compound, functional, remark, κAF at 300 K [W m-1 K-1], thermal diffusivity coefficient at 300 K [mm²/s]
amorphous Ge32S68 (at.%), r2SCAN+rVV10, a learned potential made the glass; this method failed its lab check; its conductivities tend to be low, 0.209, 0.166
amorphous Sb40Te28Se32 (at.%), r2SCAN+rVV10, a learned potential made the glass; this method failed its lab check; its conductivities tend to be low, 0.167, 0.136
amorphous Zn28Ga27In23Sn22 oxide, r2SCAN+rVV10, a learned potential made the glass; this method failed its lab check; its conductivities tend to be low, 0.793, 0.311
amorphous (HfO2)0.627(SiO2)0.292(Al2O3)0.081, r2SCAN+rVV10, a learned potential made the glass; this method failed its lab check; its conductivities tend to be low, 0.696, 0.307
amorphous Si0.85Al0.15O0.77N0.77, r2SCAN+rVV10, a learned potential made the glass; this method failed its lab check; its conductivities tend to be low, 1.19, 0.592
amorphous Ge10Te83S7, r2SCAN+rVV10, a learned potential made the glass; this method failed its lab check; its conductivities tend to be low, 0.131, 0.115
amorphous (Ta2O5)0.89(La2O3)0.11, r2SCAN+rVV10, a learned potential made the glass; this method failed its lab check; its conductivities tend to be low, 0.636, 0.297
amorphous In15Te8Se77 (at.%), r2SCAN+rVV10, a learned potential made the glass; this method failed its lab check; its conductivities tend to be low, 0.144, 0.109
amorphous Si58H42 at 1.839 g/cm³, r2SCAN+rVV10, a learned potential made the glass; this method failed its lab check; its conductivities tend to be low, 0.466, 0.276
amorphous Si10Te50S40 (at.%), r2SCAN+rVV10, a learned potential made the glass; this method failed its lab check; its conductivities tend to be low, 0.143, 0.118
amorphous Sb43Ag7Se50, r2SCAN+rVV10, a learned potential made the glass; this method failed its lab check; its conductivities tend to be low, 0.174, 0.129
amorphous Hf76Y18La6 oxide, r2SCAN+rVV10, a learned potential made the glass; this method failed its lab check; its conductivities tend to be low, 0.855, 0.338
amorphous (Ta2O5)0.415(Al2O3)0.211(GeO2)0.374, r2SCAN+rVV10, a learned potential made the glass; this method failed its lab check; its conductivities tend to be low, 0.666, 0.308
amorphous Ge43As17Se40 (at.%), r2SCAN+rVV10, a learned potential made the glass; this method failed its lab check; its conductivities tend to be low, 0.194, 0.132
amorphous Si19Te81, r2SCAN+rVV10, a learned potential made the glass; this method failed its lab check; its conductivities tend to be low, 0.114, 0.105
amorphous HfO0.878N0.748, r2SCAN+rVV10, a learned potential made the glass; this method failed its lab check; its conductivities tend to be low, 0.773, 0.324
amorphous SiO1.333N0.444, r2SCAN+rVV10, a learned potential made the glass; the cells have voids; this method failed its lab check; its conductivities tend to be low, 0.948, 0.550
amorphous Ta85W15 oxide, r2SCAN+rVV10, a learned potential made the glass; this method failed its lab check; its conductivities tend to be low, 0.605, 0.297
amorphous Si0.53Mg0.47O0.749N0.521, r2SCAN+rVV10, a learned potential made the glass; this method failed its lab check; its conductivities tend to be low, 1.20, 0.524
amorphous Hf0.47Si0.31Zr0.22O1.15N0.567, r2SCAN+rVV10, a learned potential made the glass; this method failed its lab check; its conductivities tend to be low, 0.736, 0.317
amorphous Hf0.56Zr0.32Al0.12O1.637N0.202, r2SCAN+rVV10, a learned potential made the glass; this method failed its lab check; its conductivities tend to be low, 0.847, 0.341
amorphous (SnO2)0.86(In2O3)0.075(SiO2)0.065, r2SCAN+rVV10, a learned potential made the glass; this method failed its lab check; its conductivities tend to be low, 0.763, 0.319
amorphous As33Ge32Se35, r2SCAN+rVV10, a learned potential made the glass; this method failed its lab check; its conductivities tend to be low, 0.183, 0.125
amorphous Ge20As19Te61 (at.%), r2SCAN+rVV10, a learned potential made the glass; this method failed its lab check; its conductivities tend to be low, 0.139, 0.114